| crystal | case | theory | remark | energy relative to the wurtzite-type (B4) structure [meV per formula unit] |
|---|---|---|---|---|
| strontium and zirconium co-doped zinc blende GaN, 4.17 at.% Sr and 4.17 at.% Zr on the cation sublattice | no applied stress, one SQS realization with cell contents Ga44Sr2Zr2N48 | DFT (r2SCAN) | not checked against measurements | 37.9 |